r2SCAN run on Ba2CuAu (P63/mmc) finished: density of electronic states g(E) within roughly 0.2 eV on either side of the Fermi level = 0.650 states/eV per atom
HSE06 run on Sc3Se2S (Immm) finished: density of electronic states g(E) within roughly 0.2 eV on either side of the Fermi level = 0.383 states/eV per atom
r2SCAN-L run on Zr6Si2Al (P-62m), at the lattice parameters of Zr6Ga2Al finished: density of electronic states g(E) within roughly 0.2 eV on either side of the Fermi level = 1.025 states/eV per atom
r2SCAN+SOC run on ZrWGeSi3 (P4mm), at the lattice parameters of TaWGeSi3 finished: density of electronic states g(E) within roughly 0.2 eV on either side of the Fermi level = 0.281 states/eV per atom
HSE03 run on BaLaZn3In (P3m1) finished: density of electronic states g(E) within roughly 0.2 eV on either side of the Fermi level = 0.644 states/eV per atom
HSE06 run on Sc2TiPtN (P4/mmm) finished: density of electronic states g(E) within roughly 0.2 eV on either side of the Fermi level = 0.568 states/eV per atom
PBEsol+SOC run on Ta4WC2N3 (P3m1) finished: density of electronic states g(E) within roughly 0.2 eV on either side of the Fermi level = 0.269 states/eV per atom
TASK run on Sc3CoPt2 (P4/mmm) finished: density of electronic states g(E) within roughly 0.2 eV on either side of the Fermi level = 0.475 states/eV per atom, spin polarization ratio near the Fermi energy = -3.08 %, maximum site-projected spin moment = 1.378 μB